Computed values

Formula  System  Functional  Remark  Binding energy with respect to a gas-phase NH radical (positive when bound) for E_F at the valence band edge of amorphous InGaZnO4 [eV]  BE vs. free NH radical (mid-gap E_F in a-InGaZnO4, positive = bound) [eV]
oxygen vacancy complexed with NH in the vicinity of the SiO2/InGaZnO4 interface (both amorphous, model 2)  z = 5.7 Å into amorphous SiO2, with z = 0 at interface 2  HISS  one site in one model; a lower state of another sort isn't counted; not checked against measurements  1.06  4.61